Calculations on BaSnF6 (P2/m, monoclinic) with r2SCAN yield a density of 4.753 g/cc, a mean distance to the closest neighbouring atom of 2.152 Å, an a of 4.583 Å, a length of lattice vector b of 3.733 Å, a c of 7.558 Å and a lattice angle β of the conventional cell of 90.01 deg.
With PBE, we obtain for TiWIr3Ni3 (Pmm2) a density of 15.26 g/cc, a mean distance to the closest neighbouring atom of 2.623 Å, an a of 3.696 Å, a length of lattice vector b of 3.803 Å, a c of 7.618 Å and a ⟨d<sub>NN</sub>⟩ (Ir site, 12-fold coordination) of 2.674 Å.
With rev-vdW-DF2, we obtain for ZnCdSSe (P-6m2) a density of 4.533 g/cc, a mean distance to the closest neighbouring atom of 2.475 Å, an a of 4.140 Å, a c of 14.26 Å and a ⟨d<sub>NN</sub>⟩ (Cd site, 3-fold coordination) of 2.467 Å.
With PBE, we obtain for BaSe<sub>2</sub> (barium diselenide) (I4/mmm) a density of 4.457 g/cc, a mean distance to the closest neighbouring atom of 2.746 Å, an a of 4.459 Å, a c of 11.07 Å and a mean first-shell distance at the Se site of 2.430 Å. Experiment gives BaSe2 (ThC2 type, C2/c) a density of 4.94 g/cm³ (X-ray diffraction).
Calculations on ordered In<sub>0.5</sub>Ga<sub>0.5</sub>S (I4/mcm) (started as I4/mcm) with rev-vdW-DF2 yield a density of 4.468 g/cc, a mean distance to the closest neighbouring atom of 2.509 Å, an a of 7.757 Å, a c of 6.144 Å and a minimum Ga–neighbor distance d<sub>min</sub> of 2.321 Å.
With PBE, we obtain for Cu<sub>3</sub>N (tricopper nitride) (P6<sub>3</sub>22) a density of 7.513 g/cc, a mean distance to the closest neighbouring atom of 1.999 Å, an a of 4.819 Å, a c of 4.498 Å and a ⟨d<sub>NN</sub>⟩ (Cu site, 2-fold coordination) of 1.999 Å. In the lab, Cu3N (phase not stated) shows a density of 5.84 g/cm³ (cubic crystals).
With PBE+D3(BJ), we obtain for InVP2Cl2 (Pm) a density of 4.071 g/cc, a mean distance to the closest neighbouring atom of 2.429 Å, an a of 4.433 Å, a length of lattice vector b of 3.377 Å, a c of 8.141 Å and a lattice angle β of the conventional cell of 91.89 deg.
Calculations on TaHfN<sub>2</sub> (P-6m2) with PBE yield a density of 14.08 g/cc, a mean distance to the closest neighbouring atom of 2.250 Å, an a of 3.014 Å, a c of 5.809 Å and a ⟨d<sub>NN</sub>⟩ (Ta site, 6-fold coordination) of 2.234 Å.